DFT results

| compound | space group | case | functional | remark | result |
|---|---|---|---|---|---|
| free pair of neutral oxygen and xenon atoms | - | lowest state found, head-on (180° c.m. scattering), c.m. energies | scalar-relativistic ωB97M-V | not checked against measurements | distance of closest approach (at 1 eV) 1.695 Å; distance of closest approach (at 3 eV) 1.550 Å; distance of closest approach (at 10 eV) 1.362 Å; distance of closest approach (at 30 eV) 1.170 Å; distance of closest approach (at 100 eV) 0.937 Å; distance of closest approach (at 300 eV) 0.702 Å |
| an O vacancy near the interface of amorphous Al2O3 on bixbyite In2O3(001) | - | 7.3 Å into the bixbyite In2O3 from interface 1, total charge 0, reaction: the O vacancy + H2 → 2 H on its cations | r2SCAN + harmonic transition-state theory | one path at one site in one model; an end point may not be fully relaxed; may include a change elsewhere in the stack; only H's modes are counted; no tunnelling; not checked against measurements | kinetic isotope effect on the reverse rate, hydrogen over deuterium (at 125 °C) 2.2; kinetic isotope effect on the reverse rate, hydrogen over deuterium (at 400 °C) 1.7 |
| gas-phase reaction TiEt3 → TiEt2 + Et | - | - | CCSD(T)//PBE0-D3(BJ) | - | bond dissociation enthalpy at 298 K 254.3 kJ/mol |
| polar orthorhombic (Pca21) ZrO2 with Ce on 12.5% of the cation sites, with the dopants clustered on neighbouring sites | - | stress-free, Zr28Ce4O64 cell, single domain, axis 1 the long one and 3 along the polarization as counted from fluorite | HSE | not checked against measurements | piezoelectric constant e33 -1.46 C/m²; piezoelectric constant e31 -1.87 C/m²; piezoelectric constant e32 -1.76 C/m²; piezoelectric constant e15 -0.25 C/m²; piezoelectric constant e24 0.63 C/m² |
| gaseous GeF4(NMe3) | - | name: tetrafluoro(trimethylamine)germanium | ωB97M-V//ωB97X-D3(BJ) | - | Ge 4s share of the extra electron's orbital in the relaxed anion 37 %; F 2p share of the extra electron's orbital in the relaxed anion 29 %; Ge 4p share of the extra electron's orbital in the relaxed anion 17 %; N 2p share of the extra electron's orbital in the relaxed anion 6 %; share of the extra electron's orbital in the relaxed anion that lies outside the free atoms' occupied shells 6 %; root-mean-square radius of the extra electron's orbital in the relaxed anion 1.9 Å |
| rhombohedral ZnInGaO$_4$ | R3m | H atom occupying an O lattice site, ordered model, O site with 1 Ga and 3 Zn neighbors, q = +1, defect density 1e20 cm⁻³, without phonon-carrier scattering, isotropic average | HSE06 (partly with r2SCAN force constants) + T-matrix and Boltzmann transport | the same calculation in r2SCAN missed its lab check on dopants that give free carriers; the defect's scattering is probably a little low; the real, disordered material conducts heat much less well | lattice thermal conductivity at 300 K (with only the defect's force-constant change) 20.7 W/(m K) |
| bulk solid CuI | F-43m | etch reaction CuI(s) + TMEDA(g) → CuI(TMEDA)(g) (TMEDA = tetramethylethylenediamine) | ωB97M-V//r2SCAN+rVV10 | only r2SCAN+rVV10 has a lab check's verdict | overall reaction energy per atom removed 0.41 eV |
| α-quartz SiO$_2$ | P3$_2$21 | vacancy on the Si sublattice paired with a Li interstitial, charge -2, spin 1/2, about C1 symmetry, nucleus: Si with 4 O at 1.61 to 1.62 Å, 4.21 Å from the atom with the most spin | PBEsol on HSE06 geometries | HSE06, which gave the structure, may spread the hole too far | net spin on the atom (in its Voronoi cell) 0.002 electrons |
| solid BBr3 | - | molecular crystal, space group P63/m, 2 formula units per primitive cell | rev-vdW-DF2 | - | density 3.447 g/cm³; lattice constant a 6.419 Å; lattice constant c 6.765 Å |
| amorphous phase of In-Ga-Zn-O with 3:1:2 cation stoichiometry | - | Zn atom (bonded to 5 O; 2.94 Å from the defect) at interstitial H (charge -1; as H on metal; nearest metals Ga at 1.8 Å, In at 1.8 Å, Zn at 2.9 Å, In at 3.0 Å and In at 3.3 Å) | r²SCAN | not checked against measurements; a learned potential made the glass; usually not the lowest form at this charge; without the cell's charged background, about 0.2 eV higher per unit of positive charge; with the core hole its sign may differ | initial-state Zn 1s binding-energy shift (relative to its element's mean in the defect-free film) -0.45 eV; initial-state Zn 1s binding-energy shift (relative to the same atom without the defect) 0.02 eV |
| HfO2 | Pca21 | interstitial Cu | r²SCAN | this charge state isn't settled | Bader charge of the Cu atom (defect charge -3) -0.08 e |
| bare TiN(100) | - | reaction PhNMe2 → C8H10N* + H* (by C-H scission, with the H going to the surface's N; PhNMe2 = N,N-dimethylaniline), 1.16 nm² cell | rev-vdW-DF2//r2SCAN+rVV10 | not checked against measurements | reaction energy (from the separated reactants to the adsorbed products) 0.02 eV |
| vacancy-compensated Cr-doped Pca2₁ Hf$_{0.5}$Zr$_{0.5}$O$_2$, Cr on 12.5% of cation sites and vacancies on 3.12% of O sites | - | mechanically free, single Hf$_{14}$Zr$_{14}$Cr$_4$O$_{62}$ SQS, monodomain, long axis as 1, polarization as 3, sign of P taken from the fluorite reference | DFT-LDA | not checked against measurements | piezoelectric constant d33 -5.2 pm/V; piezoelectric constant d31 -0.3 pm/V; piezoelectric constant d32 -1.6 pm/V; piezoelectric constant d15 -0.3 pm/V; piezoelectric constant d24 7.4 pm/V; piezoelectric constant d33,f of a clamped film (along c) -5.87 pm/V |
| vacancy-compensated Sr-doped Pca2₁ HfO$_2$, Sr on 3.12% of cation sites and vacancies on 1.56% of O sites | - | (111) film, +1% biaxial strain, Hf$_{31}$SrO$_{63}$ SQS cell, homogeneous polarization switching with polar and spacer layers interchanged | r2SCAN+rVV10 | - | mean travel of the anions relative to the cations 0.528 Å; effective charge of an anion over its travel -1.94 e |
| BOC(CH$_3$)(CHC(CH$_3$)(O))* → acac* + B* on the Ir(111) surface | - | acac: acetylacetonate | r2SCAN+rVV10//rev-vdW-DF2 | not checked against measurements | reaction energy (each species adsorbed separately) 0.89 eV |
| M-phase (P21/c) HfO$_2$ ($\bar{1}$11) film with 6 layers of metal ions and vacuum on both sides | - | adsorbate-free, 2 La substituted for Hf and 1 O removed per 44 Å² cell, La at surface cation sites | r2SCAN on r2SCAN+rVV10 geometries | not checked against measurements | solution energy (taking up hexagonal La2O3 and giving off monoclinic HfO2) -0.517 eV per La; change on doping in the vacuum-level step (face near the dopants minus far face) -1.68 eV |
| CHCCHCHCCH(ads) on Mo(111) | - | - | rev-vdW-DF2 | this method missed its lab check | adsorption energy (negative if bound) -7.32 eV; formation energy (against CH4(g) and H2(g)) 4.09 eV |
| H-covered InP(001)-2×2 | - | neutral Te atom on P's site, each dimer carrying one hydrogen atom, supercell area 1.39 nm² | r2SCAN+rVV10 | this method missed its lab check | segregation energy from the ninth atomic layer to the third atomic layer (negative if favourable) -0.30 eV; segregation energy from the ninth atomic layer to the fifth atomic layer (negative if favourable) -0.19 eV; segregation energy from the ninth atomic layer to the seventh atomic layer (negative if favourable) -0.12 eV |
| gas-phase dissociative ionization e⁻ + ZnMe(SH) → Zn(SH)⁺ + CH3 + 2 e⁻ | - | - | r2SCAN-D4//ωB97X-D3(BJ) | not checked against measurements | thermochemical threshold energy at 0 K 11.27 eV |
| the reaction SiC* → C* + Si* on Si-terminated C54-TiSi2(111) | - | - | rev-vdW-DF2 | this method missed its lab check | activation barrier from the adsorbed reactant 1.25 eV |
| gaseous Pt(dmamp)2 | - | dmamp: 1-dimethylamino-2-methyl-2-propoxo | PBE0-D3(BJ) | - | Pt-O distance (centre to ligand) 2.000 Å; Pt-N distance (centre to ligand) 2.045 Å; intrinsic atomic orbital charge on the central Pt 0.68 e; Bader charge on the central Pt 0.78 e |
| dissociative ionization of gaseous RuO(OH)$_2$ by electron impact to give RuO(OH) + OH⁺ + 2 e⁻ | - | - | ωB97M-V//ωB97X-D3(BJ) | not checked against measurements; a ground state's spin is unsure | thermochemical threshold energy at 0 K 16.25 eV |
| a fault with a vector of about [0.44 -0.38 0.5], which began as the Al-rich antiphase boundary on (2 1 0) with displacement vector 1/2[1 -1 1] in CsCl-type RhAl | - | - | r²SCAN | it slid to another displacement vector as it relaxed | excess volume per area (against the perfect crystal with as many atoms) 0.10 Å; shortest Al-Al distance 2.65 Å; shortest Al-Rh distance 2.43 Å; shortest Rh-Rh distance 2.93 Å |
| the gas-phase ion-pair formation e⁻ + Ni(CO)2(PMe3) → Ni(CO)2⁻ + PMe3⁺ + e⁻ | - | - | ωB97M-V//ωB97X-D3(BJ) | not checked against measurements; the double hybrid and the other functionals disagree | thermochemical threshold energy at 0 K 8.80 eV |